First-principles data

When the reaction Hf(OiPr)4 → C12H27HfO4* + H* (by C-H scission; Hf(OiPr)4 = tetraisopropoxohafnium) at a full inhibitor layer of acetylacetone (enol) (bound by Hacac → C5H7O2* + ½ H2; 2.7 per nm²) on bare Cu(111) (1.48 nm² cell, gas at 10 Pa) is calculated with transition-state theory on rev-vdW-DF2//r2SCAN+rVV10 (remark: not checked against measurements; an unconfirmed saddle; the inhibitors move aside, over an unknown barrier; with estimated vibrations), the log10(k/s⁻¹) from the adsorbed state at 250 °C is 4.9. We ran transition-state theory on rev-vdW-DF2//r2SCAN+rVV10 on the reaction [C6H6N]* + RuCpEt(CO)2 → Et* + [C6H6N]Ru(C5H5)(CO)2 (RuCpEt(CO)2 = dicarbonyl(cyclopentadienyl)(ethyl)ruthenium) at a full inhibitor layer of aniline (bound by aniline → C6H6N* + ½ H2; 4.5 per nm²) on bare (100) face of TiN (1.78 nm² periodic slab, gas held at 10 Pa) (remark: not checked against measurements; from a constrained structure, not a true saddle; with estimated vibrations) and found that its log10(k/s⁻¹) from the adsorbed state at 250 °C is -49.3. When the reaction [C4H9S]* + Mo(MeCp)(CO)2(NO) → MeCp* + [C4H9S]Mo(CO)2(NO) (Mo(MeCp)(CO)2(NO) = dicarbonyl(methylcyclopentadienyl)(nitrosyl)molybdenum) at a full inhibitor layer of butanethiol (bound by BuSH → C4H9S* + ½ H2; 6.1 per nm²) on pristine W(110) (1.48 nm² periodic slab, gas held at 10 Pa) is calculated with transition-state theory on optB88-vdW//r2SCAN+rVV10 (remark: not checked against measurements; a structure isn't fully relaxed; an inhibitor lifts off the surface, over an unknown barrier; from a constrained structure, not a true saddle; includes a rearrangement of the surface; other bonds change too; the top may be a constrained point on the way into the layer; with estimated vibrations), the log10(k/s⁻¹) from the adsorbed state at 250 °C is -41.8. When the reaction PH2(tBu) → PH2* + tBu* (opening one of the surface's Si-Ge bonds; PH2(tBu) = (tert-butyl)phosphine) on Si0.5Ge0.5(100)-(2×1), with one H on each dimer atom (1.22 nm² cell, gas at 10 Pa) is calculated with transition-state theory on rev-vdW-DF2//r2SCAN+rVV10 (remark: this method missed its lab check on sticking probabilities; a lower path may exist; one random arrangement of the alloy; with estimated vibrations), the log10(k/s⁻¹) from the adsorbed state at 250 °C is -7.3. We ran transition-state theory on optB88-vdW//r2SCAN+rVV10 on the reaction N-H* + MoOCl4 → N-MoCl4(OH)* on α-cristobalite SiO$_2$(101) surface with 4.9 NH$_2$ groups per nm² (1.63 nm² periodic slab, gas held at 10 Pa) (remark: r2SCAN+rVV10 missed its lab check on sticking probabilities; other bonds change too; the saddle may be that of another motion; the slab has a lower form; the surface is metastable, as it has a lower form; with estimated vibrations) and found that its log10(k/s⁻¹) from the adsorbed state at 250 °C is -1.3. When the reaction Ru(tmm)(CO)3 → Ru(tmm)(CO)2* + CO* (Ru(tmm)(CO)3 = tricarbonyl(trimethylenemethane)ruthenium) at a full inhibitor layer of octylphosphonic acid (bound by OctPO3H2 → PC8H18O3* + ½ H2; 5.7 per nm²) on bare Ru(0001) (1.57 nm² cell, gas at 10 Pa) is calculated with transition-state theory on optB88-vdW//r2SCAN+rVV10 (remark: not checked against measurements; a surface atom is drawn up, over an unknown barrier; an inhibitor lifts off the surface, over an unknown barrier; from a constrained structure, not a true saddle; includes a rearrangement of the surface; other bonds change too; the top may be a constrained point on the way into the layer; with estimated vibrations), the log10(k/s⁻¹) from the adsorbed state at 250 °C is -58.0. We ran transition-state theory on rev-vdW-DF2//r2SCAN+rVV10 on the reaction MoF6 → MoF5* + F* at a full inhibitor layer of butylphosphonic acid (bound by BuPO3H2 + OH* → PC4H10O3* + H2O; 5.4 per nm²), less one molecule per cell, on amorphous Al$_2$O$_3$ film surface with an areal OH density of 7.2/nm² (1.11 nm² periodic slab, gas held at 10 Pa) (remark: not checked against measurements; a higher saddle may lie on the way; an unconfirmed saddle; one patch of a glass that a learned potential made; the reference layer relaxed to a lower form; the slab has a lower form; with estimated vibrations) and found that its log10(k/s⁻¹) from the adsorbed state at 400 °C is 1.6. We ran transition-state theory on optB88-vdW//r2SCAN+rVV10 on the reaction MoCl5 → MoCl4* + Cl* at a full inhibitor layer of butanethiol (bound by BuSH → C4H9S* + ½ H2; 7.0 per nm²) on pristine Rh(111) (0.99 nm² periodic slab, gas held at 10 Pa) (remark: not checked against measurements; a structure isn't fully relaxed; a surface atom is drawn up, over an unknown barrier; from a constrained structure, not a true saddle; its electronic state is in doubt; r2SCAN+rVV10's magnetism here may be an artefact; the adsorbed precursor is ionized, so this holds only at about one per cell; with estimated vibrations) and found that its log10(k/s⁻¹) from the adsorbed state at 400 °C is -23.7. When the reaction MoCl5 → MoCl4* + Cl* at a full inhibitor layer of acetic acid (bound by AcOH + OH* → C2H3O2* + H2O; 4.1 per nm²), less one molecule per cell, on amorphous MoO$_3$ with 4.1 OH/nm² (model of the native oxide on Mo) (1.46 nm² periodic slab, gas held at 10 Pa) is calculated with transition-state theory on rev-vdW-DF2//r2SCAN+rVV10 (remark: not checked against measurements; from a constrained structure, not a true saddle; may be too low, as electrons probably enter the slab's coarsely sampled conduction band; one patch of a glass that a learned potential made; the reference layer relaxed to a lower form; with estimated vibrations), the log10(k/s⁻¹) from the adsorbed state at 400 °C is 10.2. We ran transition-state theory on optB88-vdW//r2SCAN+rVV10 on the reaction HfCl4 → HfCl3* + Cl* at a full inhibitor layer of 1,2-ethanedithiol (bound by ethanedithiol + OH* → C2H5S2* + H2O; 3.3 per nm²), less one molecule per cell, on amorphous HfO$_2$ film surface with an areal OH density of 6.7/nm² (1.19 nm² periodic slab, gas held at 10 Pa) (remark: not checked against measurements; from a constrained structure, not a true saddle; one patch of a glass that a learned potential made; the inhibitors move aside, over an unknown barrier; the top may be a constrained point on the way into the layer; with estimated vibrations) and found that its log10(k/s⁻¹) from the adsorbed state at 250 °C is 8.5. We ran transition-state theory on optB88-vdW//r2SCAN+rVV10 on the reaction CoCp2 → Co(C5H5)* + C5H5* (CoCp2 = bis(cyclopentadienyl)cobalt) at a full inhibitor layer of butanethiol (bound by BuSH → C4H9S* + ½ H2; 6.1 per nm²), less one molecule per cell, on pristine Co(0001) (1.47 nm² periodic slab, gas held at 10 Pa) (remark: not checked against measurements; a surface atom is drawn up, over an unknown barrier; from a constrained structure, not a true saddle; its electronic state is in doubt; the inhibitors move aside, over an unknown barrier; with estimated vibrations) and found that its log10(k/s⁻¹) from the adsorbed state at 250 °C is -30.0. When the reaction F* + Hf(OtBu)4 → OtBu* + HfF(OtBu)3 (Hf(OtBu)4 = tetrakis(tert-butoxo)hafnium) on amorphous Si$_3$N$_4$ surface with 4.3 F atoms and 4.3 NH groups per nm² (1.16 nm² periodic slab, gas held at 10 Pa) is calculated with transition-state theory on HSE06-D3(BJ)//r2SCAN+rVV10 (remark: r2SCAN+rVV10 missed its lab check on sticking probabilities; crowded by its periodic images; its edge-sharing tetrahedra may be unusually reactive; one patch of a glass that a learned potential made; the slab has a lower form; with estimated vibrations), the log10(k/s⁻¹) from the adsorbed state at 250 °C is -1.3.